DFT results

A-La₂O₃, germanium atom occupying a lanthanum lattice site complexed with a silicon atom occupying a lanthanum lattice site (GeLa–SiLa), charge +1, spin 1/2, about C1 symmetry, nucleus: O with 1 Si at 1.67 Å and 2 La at 2.42 to 2.43 Å, 2.77 Å from the atom with the most spin
functional: HSE
remark: this charge is never the stable one
principal ¹⁷O hyperfine value (smallest in size): -31.8 MHz
principal ¹⁷O hyperfine value (middle in size): -32.0 MHz
principal ¹⁷O hyperfine value (largest in size): -50.2 MHz
core-polarization part of the isotropic ¹⁷O hyperfine coupling: 4.44 MHz

monoclinic HfO₂ (P2₁/c, monoclinic), carbon atom occupying an oxygen lattice site complexed with an yttrium atom occupying a hafnium lattice site (CO–YHf), charge +2, spin 1/2, on the O site with 3 Hf at a mean 2.08 Å, about C1 symmetry, nucleus: O with 1 C at 1.41 Å and 3 Hf at 2.22 to 2.52 Å, 1.41 Å from the atom with the most spin
functional: HSE
principal ¹⁷O hyperfine value (smallest in size): 3.44 MHz
principal ¹⁷O hyperfine value (middle in size): 6.24 MHz
principal ¹⁷O hyperfine value (largest in size): -38.0 MHz
core-polarization part of the isotropic ¹⁷O hyperfine coupling: 10.3 MHz

α-Al₂O₃, calcium atom occupying an aluminum lattice site complexed with the copper interstitial (Ca_{Al}–Cuᵢ), charge +2, spin 1, about C1 symmetry, nucleus: O with 4 Al at 1.90 to 2.13 Å and 1 Cu at 1.92 Å, 1.92 Å from the atom with the most spin
functional: HSE
principal ¹⁷O hyperfine value (smallest in size): -4.48 MHz
principal ¹⁷O hyperfine value (middle in size): -4.59 MHz
principal ¹⁷O hyperfine value (largest in size): -49.8 MHz
core-polarization part of the isotropic ¹⁷O hyperfine coupling: 11.9 MHz

quartz (SiO₂) (P3₂21, trigonal), hafnium atom occupying a silicon lattice site complexed with a sulfur atom occupying an oxygen lattice site (HfSi–SO), charge +3, spin 1/2, about C1 symmetry, nucleus: O with 1 Si at 1.66 Å and 1 Hf at 1.89 Å, 2.93 Å from the atom with the most spin
functional: HSE
principal ¹⁷O hyperfine value (smallest in size): -4.71 MHz
principal ¹⁷O hyperfine value (middle in size): -4.76 MHz
principal ¹⁷O hyperfine value (largest in size): -12.3 MHz
core-polarization part of the isotropic ¹⁷O hyperfine coupling: 1.73 MHz

monoclinic ZrO₂, fluorine atom occupying an oxygen lattice site complexed with a scandium atom occupying a zirconium lattice site (FO–ScZr), charge +1, spin 1/2, on the O site with 3 Zr at a mean 2.09 Å, about C1 symmetry, nucleus: O with 3 Zr at 2.06 to 2.15 Å, 2.72 Å from the atom with the most spin
functional: HSE
principal ¹⁷O hyperfine value (smallest in size): 1.75 MHz
principal ¹⁷O hyperfine value (middle in size): 2.12 MHz
principal ¹⁷O hyperfine value (largest in size): -18.0 MHz
core-polarization part of the isotropic ¹⁷O hyperfine coupling: 5.54 MHz

argutite (GeO₂), gold atom occupying a germanium lattice site (AuGe), charge -1, spin 1, about D2h symmetry, nucleus: O with 2 Ge at 1.82 to 1.84 Å and 1 Au at 2.08 Å, 2.08 Å from the atom with the most spin, mean of 4 alike
functional: HSE
principal ¹⁷O hyperfine value (smallest in size): -36.3 MHz
principal ¹⁷O hyperfine value (middle in size): -36.6 MHz
principal ¹⁷O hyperfine value (largest in size): -76.9 MHz
core-polarization part of the isotropic ¹⁷O hyperfine coupling: 10.4 MHz

ordered Hf₀.₅Zr₀.₅O₂ (Pc, monoclinic), fluorine atom occupying an oxygen lattice site complexed with a fluorine atom occupying an oxygen lattice site (FO–FO), polar orthorhombic phase, Hf and Zr in alternate (001) planes, charge +1, spin 1/2, on the O site with 1 Hf and 2 Zr at a mean 2.11 Å and the O site with 2 Hf and 1 Zr at a mean 2.11 Å, about C1 symmetry, nucleus: O with 2 Zr at 2.13 to 2.14 Å and 2 Hf at 2.13 to 2.28 Å, 2.13 Å from the atom with the most spin
functional: HSE
remark: this charge is never the stable one
principal ¹⁷O hyperfine value (smallest in size): 3.73 MHz
principal ¹⁷O hyperfine value (middle in size): 5.08 MHz
principal ¹⁷O hyperfine value (largest in size): -14.1 MHz
core-polarization part of the isotropic ¹⁷O hyperfine coupling: 3.30 MHz

bixbyite In₂O₃, nitrogen atom occupying an oxygen lattice site complexed with a titanium atom occupying an indium lattice site (NO–TiIn), charge +1, spin 1/2, on the In site with 6 O at a mean 2.19 Å, about C1 symmetry, nucleus: O with 4 In at 2.14 to 2.23 Å, 2.87 Å from the atom with the most spin
functional: HSE
remark: this charge is never the stable one
principal ¹⁷O hyperfine value (smallest in size): -2.21 MHz
principal ¹⁷O hyperfine value (middle in size): -2.48 MHz
principal ¹⁷O hyperfine value (largest in size): -17.5 MHz
core-polarization part of the isotropic ¹⁷O hyperfine coupling: 4.01 MHz

HfSiO4 (I41/amd), F on O's site next to Ti on Hf's site, charge -1, spin 1, about Cs symmetry, nucleus: O with 1 Si at 1.61 Å, 1 Hf at 2.13 Å and 1 Ti at 2.26 Å, 2.26 Å from the atom with the most spin
functional: HSE
principal ¹⁷O hyperfine value (smallest in size): 3.59 MHz
principal ¹⁷O hyperfine value (middle in size): 3.61 MHz
principal ¹⁷O hyperfine value (largest in size): 4.09 MHz
core-polarization part of the isotropic ¹⁷O hyperfine coupling: -0.12 MHz

MgO (Fm3̄m, cubic), boron atom occupying a magnesium lattice site complexed with an oxygen-site vacancy (BMg–VO), charge +2, spin 1/2, about Cs symmetry, nucleus: O with 6 Mg at 2.07 to 2.15 Å, 3.69 Å from the atom with the most spin
functional: HSE
principal ¹⁷O hyperfine value (smallest in size): -15.6 MHz
principal ¹⁷O hyperfine value (middle in size): -15.6 MHz
principal ¹⁷O hyperfine value (largest in size): -24.3 MHz
core-polarization part of the isotropic ¹⁷O hyperfine coupling: 1.96 MHz

beta-Ga2O3 (C2/m), C on O's site next to Fe on Ga's site, charge +1, spin 2, on the Ga site with 6 O at a mean 2.00 Å and the O site with 3 Ga at a mean 1.87 Å, about Cs symmetry, nucleus: O with 2 Ga at 1.84 to 1.95 Å and 1 Fe at 1.93 Å, 1.93 Å from the atom with the most spin, mean of 2 alike
functional: HSE
remark: may be spin-contaminated
principal ¹⁷O hyperfine value (smallest in size): -12.1 MHz
principal ¹⁷O hyperfine value (middle in size): -16.6 MHz
principal ¹⁷O hyperfine value (largest in size): -20.5 MHz
core-polarization part of the isotropic ¹⁷O hyperfine coupling: 4.11 MHz

zircon-type ZrSiO₄, fluorine atom occupying an oxygen lattice site complexed with a nitrogen atom occupying an oxygen lattice site (FO–NO), charge -1, spin 1/2, about Cs symmetry, nucleus: O with 1 Si at 1.61 Å and 2 Zr at 2.15 to 2.18 Å, 2.15 Å from the atom with the most spin
functional: HSE
remark: this charge is never the stable one
principal ¹⁷O hyperfine value (smallest in size): 2.23 MHz
principal ¹⁷O hyperfine value (middle in size): 8.84 MHz
principal ¹⁷O hyperfine value (largest in size): 9.24 MHz
core-polarization part of the isotropic ¹⁷O hyperfine coupling: 0.87 MHz

tetragonal SrTiO₃, nickel atom occupying a titanium lattice site (NiTi), charge -1, spin 1/2, about C1 symmetry, nucleus: O with 1 Ni at 1.91 Å, 1 Ti at 1.99 Å and 4 Sr at 2.62 to 2.80 Å, 1.91 Å from the atom with the most spin
functional: HSE
remark: some of the distortion may be the host's own
principal ¹⁷O hyperfine value (smallest in size): -3.73 MHz
principal ¹⁷O hyperfine value (middle in size): -14.4 MHz
principal ¹⁷O hyperfine value (largest in size): -14.5 MHz
core-polarization part of the isotropic ¹⁷O hyperfine coupling: -4.54 MHz

sinoite (Si₂N₂O), scandium atom occupying a silicon lattice site (ScSi), charge +1, spin 1, about C1 symmetry, nucleus: O with 2 Si at 1.61 to 1.64 Å, 2.64 Å from the atom with the most spin
functional: HSE
principal ¹⁷O hyperfine value (smallest in size): -3.62 MHz
principal ¹⁷O hyperfine value (middle in size): -3.81 MHz
principal ¹⁷O hyperfine value (largest in size): -10.9 MHz
core-polarization part of the isotropic ¹⁷O hyperfine coupling: 1.82 MHz

bixbyite Y₂O₃, aluminum atom occupying an yttrium lattice site complexed with a nitrogen atom occupying an oxygen lattice site (AlY–NO), charge 0, spin 1/2, on the Y site with 6 O at a mean 2.28 Å, about C1 symmetry, nucleus: O with 3 Y at 2.17 to 2.20 Å, 2.83 Å from the atom with the most spin
functional: HSE
principal ¹⁷O hyperfine value (smallest in size): -4.78 MHz
principal ¹⁷O hyperfine value (middle in size): -4.96 MHz
principal ¹⁷O hyperfine value (largest in size): -28.1 MHz
core-polarization part of the isotropic ¹⁷O hyperfine coupling: 6.42 MHz

anatase TiO2 (I41/amd), Cr on Ti's site, charge 0, spin 1, about C2v symmetry, nucleus: O with 3 Ti at 1.93 to 1.98 Å, 3.8 Å from the atom with the most spin, mean of 4 alike
functional: HSE
principal ¹⁷O hyperfine value (smallest in size): -0.02 MHz
principal ¹⁷O hyperfine value (middle in size): 0.27 MHz
principal ¹⁷O hyperfine value (largest in size): 0.73 MHz
core-polarization part of the isotropic ¹⁷O hyperfine coupling: -0.20 MHz